1. Mg3P2(111) in Pn-3m, 13.8 Å thick film: HSE06@PBE CBM depth below vacuum 2.56 eV
2. ordered GaP0.4As0.6(100) in Imm2, 3.9 Å thick film: PBEsol (remark: doubtful: the k-points may have missed a band edge, or a crossing of bands) CBM depth below vacuum 3.72 eV
3. Hg2ZnSTe2(010) in Imm2, 8.8 Å thick film: PBEsol CBM depth below vacuum 4.37 eV
4. rhombohedral BiI3, two-dimensional structure, number of layers: 1: r2SCAN+D3(BJ) CBM depth below vacuum 3.84 eV